Simulation summary

NH2/NH-terminated β-Si3N4(0001) (6.0 NH2 nm⁻², 6.0 NH nm⁻²), reaction N-Hf(C5H5)(NMe2)2* + N2H4 → N-Hf(C5H5)(NMe2)(NHNH2)* + HNMe2 (co-reactant's ligand exchange; following N-H* + HfCp(NMe2)3 → N-Hf(C5H5)(NMe2)2* + HNMe2; the grafted Hf is bonded to one NH of the surface), A = 1.50 nm² per surface cell
functional: r2SCAN+rVV10
remark: not checked against measurements
E_ads before reaction (negative = bound): -0.53 eV
overall reaction energy, from separated reactants to separated products: -0.06 eV
reaction energy ΔE, separated reactants → separated products, at the most favorable site found: -0.42 eV
reaction energy ΔE, separated reactants → adsorbed products (before desorption): -0.08 eV
energy required to desorb the gaseous product: 0.02 eV

amorphous InGaZnO4, Ga atom (bonded to 4 O; 3.90 Å from the defect) at an O vacancy holding one H (charge +1; as H on metal; the missing O was bonded to 1 In and 2 Zn; nearest metals Zn at 2.0 Å, In at 2.1 Å, Zn at 2.3 Å, Ga at 2.8 Å and Ga at 3.0 Å)
functional: r2SCAN
remark: such values missed their lab check; a learned potential made the glass
⁷¹Ga C_Q: 11.1 MHz
EFG asymmetry parameter η: 0.45

a-SiO2 with a surface OH coverage of 4.1 per nm², reaction [C2H3O2]* + Mo(cht)(CO)3 → [C2H3O2]Mo(cht)(CO)2* + CO (Mo(cht)(CO)3 = tricarbonyl(cycloheptatriene)molybdenum) at a full inhibitor layer of acetic acid (bound by AcOH + OH* → C2H3O2* + H2O; 3.4 per nm²), less one molecule per cell,, A = 1.45 nm² per cell
functional: HSE06-D3(BJ)//r2SCAN+rVV10
remark: not checked against measurements; an unconfirmed saddle; one patch of a glass that a learned potential made; the slab has a lower form
energy of the transition state with respect to the separated reactants: 0.93 eV
activation barrier from the adsorbed state: 1.79 eV

O vacancy with added H near the amorphous Al2O3/amorphous InGaZn4O7 interface, 0.2 Å into the a-InGaZn4O7 from interface 2
functional: HSE06
remark: one site in one model; the passivant doesn't stay bonded at the defect; includes a wider rearrangement of the stack; not checked against measurements
E_b (positive if bound) vs. interstitial H 6.9 Å into amorphous InGaZn4O7, E_F at the conduction band minimum of amorphous InGaZn4O7: 0.12 eV

reaction Mo(C6H6)2* → Mo(cyclo[CCHCHCHCHCH])(C6H6)* + H* on Mo(110) precovered with 4.6 NH per nm², in-plane cell area 1.75 nm²
functional: optB88-vdW//rev-vdW-DF2
remark: the same calculation in rev-vdW-DF2 missed its lab check on clean surfaces' barriers; any barrier to entering the layer is left out
TS energy vs. gas-phase reactant: -0.38 eV

gas-phase reaction InCl2(OCH2CF3) → InCl2 + OCH2CF3
functional: PBE0-D3(BJ)
remark: not checked against measurements
bond-breaking enthalpy at 298 K: 280.8 kJ/mol
entropy of reaction at 298 K and 1 bar: 187 J/(mol K)

elementary step CHCC* + * → CCC* + H* on Ni(111)
functional: harmonic transition-state theory on r2SCAN+rVV10//rev-vdW-DF2
remark: the same calculation in rev-vdW-DF2 missed its lab check on barriers
log10 of the rate constant of the forward reaction in s⁻¹ at 200 °C: 2.6
log10 of the rate constant of the forward reaction in s⁻¹ at 300 °C: 4.5
log10 of the rate constant of the forward reaction in s⁻¹ at 400 °C: 5.9
lg(k_rev/s⁻¹) at 300 °C, site-normalised, unit coverages: 6.9

gas-phase reaction Al(C2H5)2(acac) → AlH(C2H5)(acac) + C2H4, acac: acetylacetonate
functional: PBE0-D3(BJ)
ν‡ (magnitude of the imaginary frequency): 632 1/cm
carbon-hydrogen distance in the activated complex (bond being broken): 1.595 Å
aluminum-carbon distance in the activated complex (bond being broken): 2.235 Å
TS Al···H distance (bond formation): 1.693 Å

the gas-phase dissociative electron attachment e⁻ + SCl2 → SCl + Cl⁻
functional: B2GP-PLYP-D3(BJ)//ωB97X-D3(BJ)
remark: not checked against measurements
thermochemical threshold at 0 K: -1.04 eV

m-hafnia, C interstitial defect (C_i), charge +3, spin 1/2, about C1 symmetry, nucleus: Hf with 7 O at 2.03 to 2.23 Å and 1 C at 2.62 Å, 2.62 Å from the atom with the most spin
functional: DD-PBE0 on HSE06 geometries
remark: this charge is never the stable one; the isotropic part lacks core polarization
A_iso(¹⁷⁷Hf): 14.2 MHz
axial part (A∥ − A_iso)/2 of the ¹⁷⁷Hf hyperfine tensor: -0.61 MHz

interstitial-type H defect near the boundary of non-crystalline Al2O3 on non-crystalline In3GaZn2O8, 2.5 Å from interface 1 in a-In3GaZn2O8, bonded to 1 O for q = +1 and to 1 O for q = -1
functional: TASK
remark: one site in one model; one charge is only metastable; the glass itself may hold the carrier; the H stays a proton, with its electrons on the stack's own atoms; the same calculation in HSE06 missed its lab check
ε(+1/-1) − E_VBM, a-In3GaZn2O8: 2.29 eV

IrF(ads) → Ir(ads) + F(ads) on B-covered Ir(211) (16.4 B atoms/nm²), in-plane cell area 1.09 nm²
functional: harmonic transition-state theory on optB88-vdW//rev-vdW-DF2
remark: the same calculation in rev-vdW-DF2 missed its lab check on clean surfaces' barriers; the saddle has no imaginary mode on a rigid slab; the surface itself rearranges
log10 of the rate constant of the forward reaction in s⁻¹ at 200 °C: 7.4
log10 of the rate constant of the forward reaction in s⁻¹ at 300 °C: 8.2
log10 of the rate constant of the forward reaction in s⁻¹ at 400 °C: 8.7